First-principles data

[rev-vdW-DF2] α-cristobalite SiO2(101) with 4.9 single silanols per nm², band of the umbrella of CH3 bonded to Si (3 modes per cell) at the reacting site before the step O-SiMe3* + MoO2Cl2 → O-MoO2Cl* + SiMe3Cl (earlier: SiMe3(NMe2) binds at O-H and loses NMe2 as HNMe2), 1.6 nm² cell (remark: not checked against measurements): infrared intensity I_⊥ (per cell, field perpendicular to the surface plane) = 17 km/mol